Crystal	Symmetry	System	Functional	Volume [Å³ per atom]
Mg2SrCs2S4	C2/m, monoclinic	+1.6% isotropic strain within the (001) plane	r²SCAN	30.6